First-principles data

4H-carborundum, complex of P substituting for C and a vacant C site ($\mathrm{P_{C}}$–$\mathrm{Va_{C}}$), 4H polytype, charge +2, spin 1/2, on the quasi-cubic site of C and the quasi-cubic site of C, about C1 symmetry, nucleus: Si with 3 C at 1.87 to 1.91 Å and 1 Si at 2.63 Å, 3.31 Å from the atom with the most spin
functional: r2SCAN on HSE06 geometries
net spin on the atom (in its Voronoi cell): 0.074 electrons

wurtzite gallium(III) nitride in P6$_3$mc, Ti substituting for Ga ($\mathrm{Ti_{Ga}}$), charge 0, spin 1/2, about Cs symmetry, nucleus: Ga with 4 N at 1.94 to 1.96 Å, 3.23 Å from the atom with the most spin, mean of 2 alike
functional: r2SCAN on HSE06 geometries
net spin on the atom (in its Voronoi cell): 0.008 electrons